Computed values

Co3MnSe4 [P-43m]
functional: HSE06
calculated energy gap: 1.67 eV

Y2IrSi [P21/m]
functional: r²SCAN
shortest Ir–Si distance: 2.47 Å
shortest Y–Si distance: 2.94 Å